DFT results

PBEsol predicts that InScLiCa (F-43m, #216) has a wavenumber of the lowest-lying optical phonon at the Brillouin zone centre (negative if imaginary) of 129.2 cm⁻¹.

SevenNet-0 (machine-learned potential) gives SnInSb (P3m1, #156) (+1.5% axial strain along [0001] at fixed cross-section) a wavenumber of the lowest-lying optical phonon at the Brillouin zone centre (negative if imaginary) of 58.54 cm⁻¹.

r2SCAN predicts that BiAgF4 (P4/mmm, #123) has a wavenumber of the lowest-lying optical phonon at the Brillouin zone centre (negative if imaginary) of 57.29 cm⁻¹, a one-third of the trace of the high-frequency dielectric tensor of 3.145, a mean long-wavelength refractive index of 1.773 and a Δn (n_e − n_o) of -0.055.

HSE06 predicts that La2ScSn2 (Immm) has a wavenumber of the lowest-lying optical phonon at the Brillouin zone centre (negative if imaginary) of 67.06 cm⁻¹.

PET-MAD-S 1.6 (machine-learned potential) gives Zn3La2Ba (P4/mmm, #123) a wavenumber of the lowest-lying optical phonon at the Brillouin zone centre (negative if imaginary) of 44.44 cm⁻¹.

In experiments on unstrained CuAlO2 (delafossite, R-3m), the thermal conductivity is 3.5 W/(m K) (298 K) and the thermal conductivity is 3.5 W/(m K) (298 K, bulk material). PET-OMat-S (machine-learned potential) gives delafossite copper aluminum dioxide (R-3m, #166) (ε_biax = +1% in the (10-10) plane) a wavenumber of the lowest-lying optical phonon at the Brillouin zone centre (negative if imaginary) of 148.7 cm⁻¹, an isotropic average of the lattice thermal conductivity tensor at 300 K of 43.71 W/mK, a 300 K lattice thermal conductivity (LTC) transverse to the c axis of 37.67 W/mK, a lattice contribution to the c-axis thermal conductivity at 300 K of 55.81 W/mK and an average lattice thermal conductivity of the isotopically pure crystal at 300 K of 44.20 W/mK.

HSE06 gives In2CoY (Cmcm, #63) a wavenumber of the lowest-lying optical phonon at the Brillouin zone centre (negative if imaginary) of 86.96 cm⁻¹.

r2SCAN gives cadmium metastannate (CdSnO3) (P21/m, #11) (-2.25% axial strain along [010] at fixed cross-section) a wavenumber of the lowest-lying optical phonon at the Brillouin zone centre (negative if imaginary) of 55.47 cm⁻¹, a one-third of the trace of the high-frequency dielectric tensor of 3.954 and a mean long-wavelength refractive index of 1.988.